{"compound": "wurtzite-structure ZnO with 66.7% of its cation sites occupied by Mg", "system": "(0001) film, +2% epitaxial strain, one Mg32Zn16O48 SQS supercell", "method": "HSE06 on r2SCAN+rVV10 geometries", "remark": "this method missed its lab check", "calculated band gap (counting any defect levels) [eV]": 4.0}
{"compound": "t-phase HfO2 (P42/nmc) with 6.25% Pb (cation-site basis) and 3.12% compensating O vacancies (O-site basis)", "system": "σ = 0, single SQS configuration, Hf30Pb2O62", "method": "HSE06 on r2SCAN+rVV10 geometries", "remark": "not checked against measurements; the tetragonal cell is distorted, and is tetragonal only on average", "calculated band gap (counting any defect levels) [eV]": 4.7}
{"compound": "wurtzite-structure ZnO with 33.3% of its cation sites occupied by Mg", "system": "(0001) film, -2% epitaxial strain, one Zn32Mg16O48 SQS supercell", "method": "HSE06 on r2SCAN+rVV10 geometries", "remark": "this method missed its lab check", "calculated band gap (counting any defect levels) [eV]": 3.3}
{"compound": "antipolar orthorhombic (Pbca) ZrO2 with Fe on 6.25% of the cation sites and compensating vacancies on 1.56% of the O sites", "system": "stress-free, one quasi-random Zr30Fe2O63 cell", "method": "HSE06 on r2SCAN+rVV10 geometries", "remark": "not checked against measurements", "calculated band gap (counting any defect levels) [eV]": 3.8}
{"compound": "monoclinic HfO2, space group P21/c, with Si substituted on 6.25% of the cation sublattice", "system": "-2% biaxial strain relative to the polar phase's (111) plane, lowest-energy orientation for this phase, one Hf30Si2O64 SQS cell", "method": "HSE06 on r2SCAN+rVV10 geometries", "remark": "not checked against measurements; the monoclinic phase is strongly distorted", "calculated band gap (counting any defect levels) [eV]": 6.1}
{"compound": "perovskite SrTiO3 with 1 La for Sr and 1 N for O in 8 formula units", "system": "lowest arrangement found, stress-free, space group C2", "method": "LDA", "remark": "not checked against measurements", "calculated band gap [eV]": 1.5}
{"compound": "wurtzite AlN with Sc on 16.7% of the cation sites, with the dopants filling adjacent basal planes in turn", "system": "stress-free, Al40Sc8N48 cell", "method": "PBEsol", "remark": "the same calculation in HSE06 missed its lab check", "calculated band gap (counting any defect levels) [eV]": 3.5}
{"compound": "Ruddlesden–Popper Ba3Sn2O7", "method": "DD-PBE0 on r2SCAN+rVV10 geometries", "calculated band gap [eV]": 4.1}
{"compound": "antipolar orthorhombic (Pbca) Hf0.5Zr0.5O2 with Si on 6.25% of the cation sites", "system": "stress-free, one quasi-random Hf15Zr15Si2O64 cell", "method": "HSE06 on r2SCAN+rVV10 geometries", "remark": "not checked against measurements", "calculated band gap (counting any defect levels) [eV]": 5.3}
{"compound": "t-phase ZrO2 (P42/nmc) with 6.25% La (cation-site basis) and 1.56% compensating O vacancies (O-site basis)", "system": "+1% biaxial strain relative to the polar phase's (111) plane, lowest-energy orientation for this phase, one Zr30La2O63 SQS cell", "method": "LDA", "remark": "not checked against measurements", "calculated band gap (counting any defect levels) [eV]": 3.9}
{"compound": "wurtzite-structure GaN with 50% of its cation sites occupied by In", "system": "σ = 0, single SQS configuration, Ga24In24N48", "method": "HSE06", "remark": "this method missed its lab check", "calculated band gap (counting any defect levels) [eV]": 1.7}
{"compound": "tetragonal (P42/nmc) Hf0.5Zr0.5O2", "system": "clamped to the polar phase's (011) plane at -1% biaxial strain, in its own lowest orientation, one quasi-random Hf16Zr16O64 cell", "method": "HSE06 on r2SCAN+rVV10 geometries", "remark": "not checked against measurements", "calculated band gap [eV]": 5.9}